Y,Ti-codoped t-Hf0.5Zr0.5O2 (P42/nmc) with 6.25% Y and 3.12% Ti on the cation sublattice and 1.56% of O sites vacant for charge compensation, zero stress, one Zr15Hf14Y2TiO63 special quasirandom structure (SQS) | r2SCAN+rVV10 (remark: this method missed its lab check) | tr(ε^S)/3 (static, relative) 38.9 | minimum principal value of the static relative permittivity tensor at fixed strain 21.2 | intermediate principal low-frequency dielectric constant at constant strain, ionic plus electronic 46.1 | largest principal static relative permittivity ε^S 49.3
the gas-phase reaction AlH2(CH2CHCH2) → AlH2 + CH2CHCH2 | PBE0-D3(BJ) (remark: not checked against measurements) | ΔH_298K of reaction 283.3 kJ mol⁻¹ | reaction entropy at 298 K and 1 bar 166 J/(mol K)
Al7 In1 N8 (Cm, no. 8), antimony dopant on an indium site (Sb(In)), atomically ordered alloy | r2SCAN with HSE06 band edges | E_ZPL (hole capture, initial charge +1) 3.12 eV | relaxation energy for hole capture in charge state +1 1.11 eV | average vibrational quantum for hole capture by a center of charge +1 71 meV | lower-bound Huang-Rhys factor for capture of a hole by the defect with charge +1 15.5 | classical activation energy for non-radiative capture of a hole by the defect with charge +1 0.91 eV | photoluminescence linewidth at 300 K for recombination of a valence-band hole with the defect in charge state +1 0.70 eV
O solute at the (10-13)[1-210] symmetrical tilt grain boundary in hcp Ru, area per solute atom of 0.67 nm² | DFT-r2SCAN (remark: not checked against measurements; the host has moments that may be an artifact) | ΔE_seg,FS from interstitial bulk Ru, minimum-energy site on either fracture surface, negative if bound -4.33 eV
bare a-InGaZnO4 surface, surface Zn atom (bonded to 3 O, and to N of the adsorbate; 1.6 Å below the adsorbate-free surface's top heavy atom) beside intact adsorbed NH3, adsorbed at a surface density of 0.86 × 10¹⁴ per cm² | PBEsol ΔSCF on r2SCAN+rVV10 geometries (remark: its lab check passed, but had no case like this; one small patch, and a learned potential made the glass; its calibration, in a metal, may not carry over) | Zn 2p3/2 XPS peak position on a binding-energy scale zeroed at the adsorbate-free surface's vacuum level and calibrated with one measured line 1027.40 eV
cerium-doped Hf0.5Zr0.5O2 in the polar Pca2_1 phase, Ce on 6.25% of cation sites, (001) film, +2% epitaxial strain, one Hf15Zr15Ce2O64 SQS supercell | DFT-PBEsol (remark: not checked against measurements) | tr(ε^S)/3 (static, relative) 28.2 | out-of-plane static relative permittivity of the film, strain-clamped 28.6 | mean electronic dielectric constant 5.50 | static dielectric constant for E ∥ a (long axis), clamped cell 23.8 | static dielectric constant along b at fixed strain 32.4 | static dielectric tensor component ε33 at fixed strain, with 3 along the polar axis c 28.6
one N atom replacing one O atom in amorphous In-Ga oxide (In:Ga atomic ratio 1:1), on a host O site, original nearest neighbours Ga (1.90 Å), Ga (1.92 Å) and In (2.24 Å) | DFT-HSE06 (remark: a learned potential made the glass; not checked against measurements, and a related check on crystals missed; a single hole may be bound too weakly; one site in one model; may include the glass's own relaxation; includes a lasting rearrangement of the glass) | transition level ε(1+/0) measured down from the CBM 0.53 eV | transition level ε(1+/0) measured from the VBM 2.11 eV
amorphous SiO2 with 4.1 OH per nm², C atom (in C4H10O2Si; bonded to 2 H, O and C; one of 2 alike) of the adsorbed product of the step O-H* + O-Si(OEt)3* → (O)2Si(OEt)2* + EtOH (earlier: Si(OEt)4 binds at O-H and loses OEt as EtOH), coverage 0.69 per nm² | r2SCAN+rVV10 (remark: one small patch, and a learned potential made the glass; the surface is metastable, as it has a lower form; the product may have lower forms) | bonded C–H distance 1.09 Å | bonded C–O distance 1.45 Å | length of the C–C bond 1.51 Å | z − z(top heavy atom of the adsorbate-free surface) 1.8 Å
H-adsorbed Cu(110) (θ = 22.3 H/nm², initially adsorbate-free surface), A = 0.72 nm² per surface cell | r2SCAN+rVV10 | mean QTAIM (Bader) atomic charge in the starting surface, surface Cu subsequently bonded to 2 added H -0.01 e | avg. Bader partial charge, surface Cu carrying 2 added H, after modification 0.17 e | ⟨d(Cu–Cu)⟩ of the intact back bonds before modification for surface Cu bonded to 2 of the added H atoms 2.509 Å | dbb(Cu–Cu), mean over intact back bonds, after modification, surface Cu bonded to 2 added H 2.544 Å
bare Mo(110) surface, reaction Mo(NtBu)2(NMe2)2 → Mo(NtBu)2(NMe2)* + NMe2* (Mo(NtBu)2(NMe2)2 = bis(tert-butylimido)bis(dimethylamido)molybdenum) at a full inhibitor layer of pyridine (bound by pyridine → C5H4N* + ½ H2; 4.6 per nm²), less one molecule per cell,, 10 Pa gas pressure, 1.54 nm² cell | transition-state theory on r2SCAN+rVV10 (remark: not checked against measurements; from a constrained structure, not a true saddle; the top may be a constrained point on the way into the layer; with estimated vibrations) | log10 of the reverse rate constant in s⁻¹ at 250 °C -2.2 | log10 of the fraction of impinging molecules that react at 250 °C -23.2
monoclinic ZrO2 (P21/c), in-plane cell vectors of the polar phase's (011) plane scaled by -1% biaxial strain, own orientation of lowest energy | r2SCAN+rVV10 (remark: not checked against measurements) | tr(ε^S)/3 (static, relative) 23.0 | static permittivity normal to the film (at fixed strain, with its long axis at about 45° to the film's normal, its twofold axis in the film's plane and the normal within its acute angle) 20.2 | mean electronic dielectric constant 4.87 | minimum principal value of the static relative permittivity tensor at fixed strain 17.1 | intermediate principal low-frequency dielectric constant at constant strain, ionic plus electronic 24.2 | largest principal static relative permittivity ε^S 27.6
wurtzite-structure AlN with an overall cation-site Sc fraction of 16.7% and the dopants placed only in every other basal plane, fully relaxed Al40Sc8N48 supercell | DFT-r2SCAN | clamped static relative permittivity perpendicular to the c axis 8.72 | static relative permittivity εr along c at constant strain 10.51
gaseous Si2H6, name: disilane | ωB97M-V//ωB97X-D3(BJ) | energy of the optimised cation relative to the vertically ionised molecule -0.97 eV
antipolar o-ZrO2 (Pbca) containing 12.5% La and 6.25% Ge on a cation basis plus compensating V_O on 3.12% of the O sublattice, zero stress, one Zr26La4Ge2O62 special quasirandom structure (SQS) | HSE06 on r2SCAN+rVV10 geometries (remark: not checked against measurements; the polar phase is strongly distorted; a more distorted form of the stress-free polar phase is lower; the antipolar phase is strongly distorted) | highest occupied level relative to that of the polar Pca2_1 phase, aligned at the anions 0.02 eV | conduction-band offset relative to the polar Pca21 phase (anion-aligned) 0.10 eV
tantalum trialuminide (Al3Ta) (I4/mmm, no. 139), off-stoichiometric, +0.2 at.% Al, Strukturbericht D0_22 | r2SCAN + dilute-defect thermodynamics (remark: this method missed its lab check on diffusion in compounds; a lower path may exist) | total effective activation energy along c for diffusion by vacancy pairs (divacancies) at 300 °C, formation plus migration 5.69 eV
wurtzite BeO (P63mc), F on O's site next to interstitial H, in its lowest form at each charge | DFT-HSE06 (remark: not checked against measurements) | lowest eigenvalue of the elastic dipole tensor in charge state 0 (positive for lattice expansion) 7.3 eV | P2 (q = 0), elastic dipole tensor eigenvalue with P1 ≤ P2 ≤ P3 (positive for expansion) 9.5 eV | largest principal value of the elastic dipole tensor in charge state 0 (positive for lattice expansion) 16.9 eV
the reaction cyclo[C(CH3)CH2CH2CH2CH]* → cyclo[C(CH3)CH2CH2CHCH]* + H* on Ir(211) | r2SCAN+rVV10//rev-vdW-DF2 (remark: not checked against measurements) | reaction energy with each species adsorbed separately -0.71 eV
Si(100)-(2×1), with one Cl on each dimer atom, F atom (in F4Hf; bonded to Hf; one of 3 alike) of reacted HfF4 (turned into ClF4Hf (with Cl from the slab, on Si)), coverage 0.85 per nm² | PBEsol ΔSCF on r2SCAN+rVV10 geometries (remark: not checked against measurements; other products may be lower) | F 1s binding energy minus that of F bonded to Hf in gaseous HfF4 -2.37 eV
C substituting for Si at the Σ5 (310)[001] symmetric tilt grain boundary in fluorite CoSi2, solute coverage 1.12 atoms/nm² | DFT-PBEsol (remark: not checked against measurements; a lower structure may exist) | E_seg at the most stable site vs. the same site type in bulk CoSi2 (negative if bound) -1.83 eV
amorphous Al2O3 with 7.2 OH per nm², reaction Hf(MeCp)2Me(OMe) → Hf(MeCp)2(OMe)* + Me* (Hf(MeCp)2Me(OMe) = methoxo(methyl)bis(methylcyclopentadienyl)hafnium), 2.22 nm² cell | HSE06-D3(BJ)//r2SCAN+rVV10 (remark: not checked against measurements; one patch of a glass that a learned potential made; other bonds change too; the slab has a lower form) | energy change of reaction from isolated reactants to adsorbed products -0.86 eV
polar orthorhombic (Pca21) Hf0.5Zr0.5O2 with Y on 6.25% of the cation sites and compensating vacancies on 1.56% of the O sites, clamped to the polar phase's (111) plane at 0% biaxial strain, in its own lowest orientation, one quasi-random Hf15Zr15Y2O63 cell | r2SCAN+rVV10 | effective number of nearest neighbors of Y 6.4 | d_mean(Y), bond length 2.258 Å | effective number of nearest neighbors of Hf 6.7 | d_mean(Hf), bond length 2.132 Å | effective number of nearest neighbors of Zr 6.6 | d_mean(Zr), bond length 2.142 Å
TiN (Fm-3m), in biaxial tension in (111), equal strains in the plane, free along its normal | DFT-r2SCAN (remark: past the first instability in r2SCAN) | minimum phonon frequency over q-points commensurate with a small supercell at a biaxial strain of 10% (excluding acoustic modes at Γ, imaginary given as negative) -1.92 THz | minimum phonon frequency over q-points commensurate with a small supercell at a biaxial strain of 16% (excluding acoustic modes at Γ, imaginary given as negative) -4.96 THz
H atom adsorbed on Rh(111) at a B precoverage of 23.5 nm⁻², lateral cell area: 1.57 nm² | rev-vdW-DF2 (remark: the layer has a lower arrangement that the search missed; the search may have missed a lower arrangement of the layer) | Bader charge on the adsorbate (net) -0.51 e | change in surface work function after adsorption 0.02 eV | highest harmonic vibrational frequency of the adsorbate 2442 cm⁻¹
fluorine ingress at the Al/Co-terminated (110) face of CoAl, θ_F = 1.5 atoms/nm², lowest surface minimum → lowest subsurface minimum ≤ 2.15 Å deep | BEEF-vdW + harmonic transition-state theory on rescaled rev-vdW-DF2 geometries and vibrations (remark: not checked against measurements) | log₁₀(k/s⁻¹) at 200 °C -31.8 | log₁₀(k/s⁻¹) at 300 °C -24.2 | log₁₀(k/s⁻¹) at 400 °C -18.8